First-principles data

SrMgHfPt2 (space group I-4m2), Au substituting for Pt, 1 in 10 / HISS / DOS near E_F (about ±0.4 eV) 0.485 states/eV per atom
pyrite-type GeN2 (001) surface, 4.7 Å film / r2SCAN / surface energy σ 1.82 J/m²
MgPt2In (100) surface (space group I4/mmm), 10.4 Å film / HSE06 (remark: doubtful: it includes the strain energy of another functional's geometry) / surface energy σ 1.26 J/m²
VMnGa (space group I4mm) / MACE-MPA-0 (machine-learned potential) / cell volume per atom 13.0 Å³ per atom